Computed values

orthorhombic SrSnP2 [P2_12_12_1] by r²SCAN+rVV10 → volume 26.8 Å³ per atom